DFT results

Q: What does LAK on r2SCAN geometries give for W-substituted R3m InGaZnO4 (Ga-site fraction 4%, dopant density 4.9×10²⁰ cm⁻³) (crystal with Ga and Zn in separate layers, periodic array of neutral dopants, at the undoped r2SCAN lattice, site symmetry 3m, no spin-orbit coupling) (remark: not checked against measurements; another form is close in energy, and other methods may prefer it)?
A: The mean energy of the lowest minority-spin W d level in the conduction band (above the valence band edge) is 4.40 eV, the bottom of the lowest minority-spin W d level in the conduction band (above the valence band edge) is 4.30 eV, the top of the lowest minority-spin W d level in the conduction band (above the valence band edge) is 4.44 eV, the filling of the lowest minority-spin W d level in the conduction band is 0.0 % and the share on W of the lowest minority-spin W d level in the conduction band is 54 %.